Calculations on a loss peak (mostly the bend of OH bonded to Al and In) in the infrared difference spectrum (after less before, reacting groups only, field normal to the surface, 20 cm-1 line width) of the step O-H* + O-AlCl2* → (O)2AlCl* + HCl (earlier: AlCl3 monomer binds at O-H and loses Cl as HCl) on amorphous InGaZnO4 with 6.9 OH per nm² (1.2 nm² cell) with r2SCAN+rVV10 (remark: not checked against measurements; one small patch, and a learned potential made the glass; other bonds also changed, which the equation doesn't show; the product may have lower forms) yield an IR band strength lost per cell, taken as that of one line with the same peak amplitude of 6.1 km/mol.
With r2SCAN+rVV10, we obtain for a loss peak (mostly the O-H stretch of hydrogen-bonded OH bonded to two Al; the higher in wavenumber of 2 such) in the infrared difference spectrum (after less before, reacting groups only, field normal to the surface, 20 cm-1 line width) of the step O-SiMe3* + ZnEt2 → O-ZnEt* + SiMe3Et (earlier: SiMe3(NMe2) binds at O-H and loses NMe2 as HNMe2) on hydroxylated α-Al$_2$O$_3$(0001) slab bearing 15.3 bridging OH per square nanometer of surface (1.4 nm² surface cell) (remark: not checked against measurements; the product may have lower forms) an IR band strength lost per cell, taken as that of one line with the same peak amplitude of 130 km/mol.
Calculations on a loss peak (mostly the O-H stretch of weakly hydrogen-bonded OH bonded to Si; the lower in wavenumber of 2 such) in the infrared difference spectrum (after less before, reacting groups only, field normal to the surface, 20 cm-1 line width) of the step O-SiMe3* + HfCl4 → O-HfCl3* + SiMe3Cl (earlier: SiMe3(NMe2) binds at O-H and loses NMe2 as HNMe2) on alpha-cristobalite SiO$_2$ (101) surface carrying 4.9 × 10¹⁴ single silanols/cm² (1.6 nm² surface cell) with r2SCAN+rVV10 (remark: not checked against measurements; the product may have lower forms) yield an IR band strength lost per cell, taken as that of one line with the same peak amplitude of 15 km/mol.
Calculations on a loss peak (mostly the symmetric C-H stretch of CH2 bonded to C and three Ru) in the infrared difference spectrum (after less before, reacting groups only, field normal to the surface, 20 cm-1 line width) of the step ZnEt* → Zn* + Et* (earlier: ZnEt2 dissociates at its bond to Et) on bare Ru(0001) surface (1.0 nm² surface cell) with r2SCAN+rVV10 (remark: not checked against measurements; the product may have lower forms) yield an IR band strength lost per cell, taken as that of one line with the same peak amplitude of 1.3 km/mol.